DFT results

Task: estimate the LDA result for 1T-CrSe₂.
Answer: mean density of states in a window of roughly ±0.2 eV centred on EF 0.637 states/eV per atom, average vF 3.348 10⁵ m/s, spin polarization ratio near the Fermi energy 67.49 % and maximum site-projected spin moment 2.253 Bohr magnetons

Q: What does BLYP+SOC give for the Fe-Ni compound FeNi₅ in P4/mmm?
A: The magnetic moment per atom is 0.9 Bohr magnetons per atom.

Q: What does rVV10 give for WTe₂O₈ in P3̄m1?
A: The mean density of states in a window of roughly ±0.4 eV centred on EF is 0.272 states/eV per atom.

Q: What does r²SCAN give for Ba₂Sr₂AsBiO in Imm2?
A: The E_f is -1.8 eV per atom.

Task: estimate the MACE-MPA-0 (machine-learned potential) result for CaGeN in P4/nmm ([001] axis strained uniaxially by +3%).
Answer: lowest optical-branch frequency at the BZ center (negative for an imaginary mode) 110.1 cm⁻¹

Q: What does HSE06 give for CoIn4 in I4/mmm?
A: The theoretical band-gap energy is 0.0 eV.

Task: estimate the PBEsol result for Cd₄Zn₂S₃Se₃ in P3m1.
Answer: volume per atom 24 A^3/atom

Task: estimate the PBEsol result for the Pt-Ni-Pb compound PtNi₂Pb in I4̄m2 (in the unit cell of PtNi₂Ga) (remark: without LO-TO splitting).
Answer: highest-frequency Γ mode without LO–TO splitting 284 cm⁻¹